First-principles data

DFT (r2SCAN) predicts that Ti₅Mo₃ (P4/mmm) (uniaxial ε_[001] = -2.25%, ε⊥ = 0) has a DOS within ~0.2 eV of EF of 1.475 states/eV per atom, an elastic strain energy of 4.537 meV per atom and a σ_uniaxial (tensile > 0) of -4.329 GPa.
hybrid DFT (HSE06) gives BaSrLaRuO₆ (F4̄3m) (remark: not the ground state) an E_f of -2.41 eV per atom.
rVV10 predicts that C16Co2F24Se8 (P-1) (remark: without LO-TO splitting) has a highest-frequency Γ mode without LO–TO splitting of 1499 1/cm.
DFT (r2SCAN) predicts that MnCu₅Al (P4/mmm) (remark: not the ground state) has a net magnetization of 0.00 μB/atom.
DFT-PBEsol predicts that Pd₂CrTe₄ (C2/m) (magnetic configuration: parallel) has a cell volume per atom of 22.3 Å^3/atom.
SCAN gives ZrTi2Mo (P4/mmm) an E_f of -0.04 eV per atom.
r²SCAN+rVV10 gives Ru₂O₂BrCl₃ (C2) an E_f of -0.95 eV per atom.
SevenNet-0 (machine-learned potential) gives Cu₂Al₉ (P2₁/c) an E_f of -0.07 eV per atom.
DFT-PBEsol predicts that infinite-layer SrNiO₂ has an E_f of -1.81 eV per atom.
SevenNet-0 (machine-learned potential) predicts that Sr₂MgTe₃ (P3̄m1) (P3m1 chemical order, 17% hetero-pairs) has an E − E(P3̄m1 order, 33% unlike pairs) of 4.755 meV per atom.
DFT-PBEsol gives ZnCdTe2 (P-4m2) (-1.5% uniaxial strain along [110]) a mh* (harmonic average over directions) of 0.161 m₀, an elastic strain energy of 0.736 meV per atom and a σ_uniaxial (tensile > 0) of -0.461 GPa.
HISS+SOC gives InSiGe₂C₃N (Pm) an electron band mass of 0.37 m₀.
MS1 predicts that BaSBr (Immm) (remark: doubtful) has a mh* (harmonic average over directions) of 3.858 m₀.
DFT (LDA) gives AgBiTe2 (R-3m) (started as R-3m) a DOS within ~0.4 eV of EF of 0.261 states/eV per atom.
PET-OMAD-S (machine-learned potential) gives NaCl-type lutetium bismuthide (-0.5% strain applied along the [001] axis) a cell volume per atom of 29.8 Å^3/atom.
PET-OMat-S (machine-learned potential) gives Ni₆PtGe₄ (P3m1) (+1.5% [112̄0]/[0001] shear strain) an elastic strain energy of 0.222 meV per atom and a tangential stress of 0.374 GPa.